formula, symmetry, method, formation energy per atom [eV/atom]
In4Co2Y3, No. 174, DFT-HSE06, -0.32